{"formula": "F-substituted, OH-terminated amorphous SiO2 (rearranged, 1.4 OH nm⁻² replaced)", "case": "A = 1.45 nm² per surface cell", "xc": "r2SCAN+rVV10", "remark": "from a provisional projection; one patch of a glass that a learned potential made", "initial-state average ICOHP of the back bonds to O left unbroken, for surface Si that gains 1 added F neighbours [eV]": -8.81, "⟨ICOHP⟩ of intact Si–O backbonds, after modification, surface Si with 1 added F [eV]": -8.96}
{"formula": "F-substituted, OH-terminated amorphous InGaZnO4 (rearranged, 5.2 OH nm⁻² replaced)", "case": "A = 1.16 nm² per surface cell", "xc": "r2SCAN+rVV10", "remark": "from a provisional projection; one patch of a glass that a learned potential made", "initial-state average ICOHP of the back bonds to O left unbroken, for surface Zn that gains 1 added F neighbours [eV]": -1.56, "⟨ICOHP⟩ of intact Zn–O backbonds, after modification, surface Zn with 1 added F [eV]": -1.61}
{"formula": "HCl-covered rutile TiO2(110) (1.7 HCl/nm², initially bare)", "case": "A = 1.15 nm² per surface cell", "xc": "r2SCAN+rVV10", "remark": "from a provisional projection; sensitive to the slab's thickness", "initial-state average ICOHP of the back bonds to O left unbroken, for surface Ti that gains 1 added Cl neighbours [eV]": -4.71, "⟨ICOHP⟩ of intact Ti–O backbonds, after modification, surface Ti with 1 added Cl [eV]": -3.87}
{"formula": "amorphous HfO2, initial OH coverage 6.7 nm⁻², adsorbed HCl amount 0.8 nm⁻²", "case": "A = 1.20 nm² per surface cell", "xc": "r2SCAN+rVV10", "remark": "a rebuilt layer, which a real surface needn't reach; from a provisional projection; one patch of a glass that a learned potential made", "initial-state average ICOHP of the back bonds to O left unbroken, for surface Hf that gains 1 added Cl neighbours [eV]": -4.87, "⟨ICOHP⟩ of intact Hf–O backbonds, after modification, surface Hf with 1 added Cl [eV]": -4.28}